First-principles data

[HSE06 hybrid DFT] Ti6Sn2O (No. 164) (remark: doubtful: it includes the strain energy of another functional's geometry): energy of formation = -0.9 eV per atom
[DFT (PBEsol)] SrPdZn (P-6m2): resistivity at 300 K = 10 μΩ cm
[SOGGA11] LiAu2SbS4 (No. 82): calculated smallest direct gap = 0.355 eV
[MACE-MPA-0+D3(BJ) (machine-learned potential)] Ca4Bi6O13 (No. 38): volume = 16 Å³ per atom
[r2SCAN meta-GGA] AlTe (Fm-3m), +1.5% uniaxial strain along [001], other dimensions held (remark: without LO-TO splitting): top optical phonon = 129 cm⁻¹
[r²SCAN+rVV10] BaIrNiZn (R3m): energy of formation = -0.2 eV per atom
[PET-OMAD-S+D3(BJ) (machine-learned potential)] In6Te5S (No. 8): energy of formation = -0.3 eV per atom
[HSE06 hybrid DFT] Na2TaBiO6 (No. 146), -0.8% (0001) biaxial strain: calculated smallest direct gap = 3.148 eV
[MACE-MPA-0 (machine-learned potential)] PbCd3S4 (No. 8): lowest optical phonon at the zone centre (negative if imaginary) = 26.16 cm⁻¹
[r2SCAN meta-GGA] CdZn3SiO6 (No. 160): lowest optical phonon at the zone centre (negative if imaginary) = 33.44 cm⁻¹
[r²SCAN+D4] Bi4Se4I3Cl (Cm): calculated smallest direct gap = 1.637 eV
[r2SCAN meta-GGA] MgZn3S2Se2 (No. 5): volume = 22 Å³ per atom